Computed values

| crystal | space group | case | method | result |
|---|---|---|---|---|
| w-BN | P63mc | +1.5% biaxial strain in the (0001) plane, other dimensions held | DFT-PBEsol | average nearest-neighbor distance ⟨dNN⟩ 1.576 Å; smallest first-neighbour distance of nitrogen 1.576 Å; longest N–X distance (X = first-shell neighbor) 1.580 Å |
| tetragonal O6Sc2SrZr | No. 121 | at the lattice parameters of BaSc2ZrO6 | DFT-PBEsol | average nearest-neighbor distance ⟨dNN⟩ 2.143 Å; ⟨d⟩ from the Sr site to its 20 NNs 3.119 Å |